formula & space group & functional & result \\
\hline
hexagonal CsNb$_{16}$V$_9$Cr$_{12}$Si$_6$Te$_2$ & P-6m2 & r2SCAN & density 7.02 g/cm³; energy relative to the most stable decomposition products 134 meV per atom; atomization energy per atom 5.02 eV per atom; DOS at the Fermi level 0.43 per eV per atom \\
orthorhombic TaS$_2$Br$_2$ & Fddd & r2SCAN & density 5.42 g/cm³; atomization energy per atom 4.25 eV per atom \\
orthorhombic InTaN$_2$ & Ima2 & r2SCAN & density 7.85 g/cm³; atomization energy per atom 5.62 eV per atom \\
hexagonal CsB$_3$C$_2$N$_2$ & P-6 & r2SCAN & density 3.04 g/cm³; energy relative to the most stable decomposition products -27 meV per atom; atomization energy per atom 6.30 eV per atom \\
rhombohedral Mg$_6$Ti$_9$N$_{16}$ & R-3m & r2SCAN & density 4.27 g/cm³; energy relative to the most stable decomposition products 19 meV per atom; atomization energy per atom 5.74 eV per atom \\
LuZr3N4 & Pm-3m & r2SCAN & density 8.54 g/cm³; energy relative to the most stable decomposition products 16 meV per atom; atomization energy per atom 7.04 eV per atom; DOS at the Fermi level 0.27 per eV per atom \\
Cs3Hf12N16 & P321 & r2SCAN+rVV10 & density 10.07 g/cm³; energy relative to the most stable decomposition products 17 meV per atom; atomization energy per atom 6.88 eV per atom; DOS at the Fermi level 0.16 per eV per atom \\
hexagonal HfTiN$_2$ & P6$_3$/mmc & r2SCAN & density 9.92 g/cm³; energy relative to the most stable decomposition products 106 meV per atom; atomization energy per atom 6.98 eV per atom; DOS at the Fermi level 0.27 per eV per atom \\